First-principles data

At the harmonic transition-state theory on RPBE//rev-vdW-DF2 level, the reaction Ru(tmm)(CO)3* → Ru(CO)3* + tmm* on Ru(0001) precovered with 7.5 NH per nm² (1.59 nm² cell, tmm: trimethylenemethane) (remark: the barrier may be too high, as the path starts above the reactants' lowest state; DFT didn't follow the whole path; may be too fast, as any rise to the separated fragments isn't counted; the reactant is unbound in this method, so this means little) shows a log10 of the rate constant of the forward reaction in s⁻¹ at 200 °C of -2.6, a log10 of the rate constant of the forward reaction in s⁻¹ at 300 °C of 0.3 and a log10 of the rate constant of the forward reaction in s⁻¹ at 400 °C of 2.3. According to harmonic transition-state theory on RPBE//rev-vdW-DF2, the reaction HCOOH* → COOH* + H* on Mo(110) precovered with 2.3 (Cp) per nm² (1.75 nm² cell) has a log10 of the rate constant of the forward reaction in s⁻¹ at 200 °C of 12.2, a log10 of the rate constant of the forward reaction in s⁻¹ at 300 °C of 12.4, a log10 of the rate constant of the forward reaction in s⁻¹ at 400 °C of 12.6 and a log10 of the backward rate constant in site⁻¹ s⁻¹ at 300 °C and unit coverages of 5.4. According to harmonic transition-state theory on rev-vdW-DF2, the loss of one H atom from adsorbed CHCCHCCH to the Al/Ir-terminated IrAl(110) surface, leaving CHCCHCC* and H* (remark: this method missed its lab check on barriers; a much lower path may exist) has a log10 of the rate constant of the forward reaction in s⁻¹ at 200 °C of 1.5, a log10 of the rate constant of the forward reaction in s⁻¹ at 300 °C of 3.6, a log10 of the rate constant of the forward reaction in s⁻¹ at 400 °C of 5.2 and a log10 of the backward rate constant in site⁻¹ s⁻¹ at 300 °C and unit coverages of 2.9. According to harmonic transition-state theory on optB88-vdW//rev-vdW-DF2, CH3C(CH2)(CH3)N* dissociation to CH3C(CH2)CH3* + N* at the (110) surface of tungsten (remark: the same calculation in rev-vdW-DF2 missed its lab check on barriers) has a log10 of the rate constant of the forward reaction in s⁻¹ at 200 °C of 6.3, a log10 of the rate constant of the forward reaction in s⁻¹ at 300 °C of 7.5, a log10 of the rate constant of the forward reaction in s⁻¹ at 400 °C of 8.4 and a log10 of the backward rate constant in site⁻¹ s⁻¹ at 300 °C and unit coverages of 2.6. According to harmonic transition-state theory on r2SCAN+rVV10//rev-vdW-DF2, RhCl(PF3)* dissociation to Rh(PF3)* + Cl* at the (211) surface of rhodium (remark: the same calculation in rev-vdW-DF2 missed its lab check on barriers; the slab's lower magnetic state isn't used) has a log10 of the rate constant of the forward reaction in s⁻¹ at 200 °C of 12.4, a log10 of the rate constant of the forward reaction in s⁻¹ at 300 °C of 12.4, a log10 of the rate constant of the forward reaction in s⁻¹ at 400 °C of 12.4 and a log10 of the backward rate constant in site⁻¹ s⁻¹ at 300 °C and unit coverages of 10.9. According to harmonic transition-state theory on RPBE//rev-vdW-DF2, the elementary step AlBr2I* + * → AlBr2* + I* on Al3Ta(110) with Al termination has a log10 of the rate constant of the forward reaction in s⁻¹ at 200 °C of 9.6, a log10 of the rate constant of the forward reaction in s⁻¹ at 300 °C of 10.1, a log10 of the rate constant of the forward reaction in s⁻¹ at 400 °C of 10.4, a log10 of the backward rate constant in site⁻¹ s⁻¹ at 300 °C and unit coverages of 11.1 and a log10 of the reactive sticking probability at 300 °C of 0.0. According to harmonic transition-state theory on rev-vdW-DF2, the loss of one H atom from adsorbed CH3NC to the Al/Rh-terminated RhAl(110) surface, leaving CH2NC* and H* (remark: this method missed its lab check on barriers; the barrier may be too low, as DFT didn't follow the whole path) has a log10 of the rate constant of the forward reaction in s⁻¹ at 200 °C of -1.0, a log10 of the rate constant of the forward reaction in s⁻¹ at 300 °C of 1.2, a log10 of the rate constant of the forward reaction in s⁻¹ at 400 °C of 2.8 and a log10 of the backward rate constant in site⁻¹ s⁻¹ at 300 °C and unit coverages of 7.2. According to harmonic transition-state theory on rev-vdW-DF2, the surface reaction Al(CH3)(ads) + H(ads) → Al(ads) + CH4(ads) on Al/Sc-terminated Al3Sc(111) (remark: this method missed its lab check on barriers) has a log10 of the forward reaction rate per site in s⁻¹ at unit coverages and 200 °C of -8.7, a log10 of the forward reaction rate per site in s⁻¹ at unit coverages and 300 °C of -4.9, a log10 of the forward reaction rate per site in s⁻¹ at unit coverages and 400 °C of -2.2 and a log10 of the backward rate constant in site⁻¹ s⁻¹ at 300 °C and unit coverages of -3.2.